Computed values

We ran r²SCAN on a regular Si-Si bond with added O near the interface of SiO2 on relaxed Si0.25Ge0.75(001) (0.7 Å into the Si0.25Ge0.75 from interface 2) (remark: one site in one model; shallow levels aren't counted) and found that its stable charge state q for E_F anywhere in the Si₀.₂₅Ge₀.₇₅ band gap is 0.00 e.